AgNb2Se4 in Pnnm, no. 58 was studied in PET-MAD corrected by r2SCAN, by classical dynamics, where its activation energy of silver self-diffusion in the defect-free crystal from molecular dynamics with a DFT-corrected interatomic potential equals 0.20 eV and its log₁₀ D*_Ag (600 K, perfect crystal, value or upper limit) equals -4.73 log₁₀ of cm²/s.